Task: estimate the LDA result for InGaAl2N4 (space group Pm, monoclinic).
Answer: mixing energy relative to GaAlN2 and InAlN2 in the Pmn21 structure 15.77 meV per atom